PET-OMat-S (machine-learned potential) gives delta-Al3Ni2 (space group P-3m1) a volume of 14 Å³/atom.
RPBE gives GaBAs₂(112̄0) (space group R3m) (3.7 Å thick film) a calculated minimum direct energy gap of 1.460 eV.
PBE predicts that the (010) surface of HfTa3 (space group Cmmm) (9.5 Å film) has an average DOS within approximately ±0.2 eV of the Fermi level of 1.545 states/eV per atom.
PBEsol predicts that L12 Ni₃Si(111) (4.0 Å thick film) has an average DOS within approximately ±0.2 eV of the Fermi level of 1.171 states/eV per atom.
MACE-MPA-0 (machine-learned potential) predicts that Zr4CoAu (space group I422) has a bulk elastic modulus of 127 GPa.
PBEsol predicts that a neutral Pt vacancy defect in L12 Pt₃Zn (space group Pm3̄m) (calculated in a cell of 32 atoms) has an average DOS within approximately ±0.4 eV of the Fermi level of 0.780 states/eV per atom.
PET-OMat-S (machine-learned potential) predicts that In₄AlP₃As₂ (space group R3m) has a volume of 26 Å³/atom.
HSE06@PBE gives KF (space group Fm-3m) a calculated minimum direct energy gap of 8.422 eV. Experimentally, it has a band gap of 11.0 eV.
PET-OMat-S (machine-learned potential) gives AuInTe2 (space group R3m) a ΔEf of -0.2 eV per atom.
PBEsol predicts that AuInSn(112̄0) (space group R3̄m) (4.7 Å thick film) has a surface energy γ of 0.6 J m⁻².
PBEsol predicts that MnFeCo₂(010) (space group Imm2) (6.0 Å thick film) has a workfunction of 4.9 eV.
PET-OMat-S (machine-learned potential) gives the (110) surface of TaVRu2 (space group P4/mmm) (10.3 Å film) a surface energy γ of 2.6 J m⁻².